First-principles data

r²SCAN predicts that a defect pair of carbon at the silicon position and a silicon vacancy defect (C_Si–v_Si) in α-quartz SiO2 [P3221] (charge 0, C1 symmetry, local vibrational mode: the 3rd highest of 5, in a phonon gap) (remark: its lab check passed, but had no case like this; may depend on the cell's size and k-points) has a harmonic vibrational frequency of 942 cm⁻¹ and an ω_harm (¹⁶O→¹⁸O at defect O) of 940 cm⁻¹.
PBEsol at r2SCAN's lattice predicts that an interstitial nitrogen atom (N_i) in Si-I (charge -1, C2 symmetry, local vibrational mode: the highest of 2, an asymmetric Si-N-Si stretch) has a harmonic wavenumber for a supercell of 64 lattice sites with single-k-point sampling of 1115 cm⁻¹.